Calculated properties

At the PBEsol level, Zr4Rh4BiSb3 (space group P-43m, no. 215) shows a ne − no of 0.000.
According to PBEsol, B8 MgTe (remark: doubtful: two programs disagree under PBEsol) has a ne − no of 0.031.
According to r2SCAN, Cs2TiF6 (space group P-3m1, no. 164) (on the lattice of Cs2HfF6) (remark: doubtful: two programs disagree under PBEsol) has a ne − no of -0.030.
At the r2SCAN+D3(BJ) level, Cd6HfO8 (space group Fm-3m, no. 225) shows a ne − no of 0.000.
At the r2SCAN level, CaBiO3 (space group R3, no. 146) (at 10 GPa) (remark: doubtful) shows a ne − no of -0.015.
According to PBEsol, Ca3MgSe4 (space group Pm-3m, no. 221) has a ne − no of 0.000.
At the PBEsol level, Ca2InO3Cl (space group P4/nmm, no. 129) (remark: doubtful) shows a ne − no of 0.016.
According to LDA, ZnTe (space group F-43m) has a ne − no of 0.000.
At the PBEsol level, SrPbCl4 (space group R-3m, no. 166) (1 + 1 superlattice) shows a ne − no of -0.016.
According to GAM, Ca3SbBrCl2 (space group P4/mmm, no. 123) (remark: doubtful) has a ne − no of -0.056.
According to r2SCAN, Pb2HfTiO6 (space group R3, no. 146) (on the lattice of Pb2HfZrO6) (remark: doubtful: two programs disagree under PBEsol) has a ne − no of -0.219.
According to PBEsol, BaCaMo2O8 (space group I-4, no. 82) has a ne − no of 0.000.
According to PBEsol, Mg2SiS4 (space group Fd-3m) has a ne − no of 0.000.
At the PBEsol level, RbMgAgTe2 (space group I-4m2, no. 119) (+1% uniaxial strain along [001]) (remark: doubtful: two programs disagree under PBEsol) shows a ne − no of -0.137.
According to PBEsol, Ca4H3F5 (space group P-43m, no. 215) has a ne − no of 0.000.
According to PBEsol, Cs3NaAu4 (space group Pm-3m, no. 221) has a ne − no of 0.000.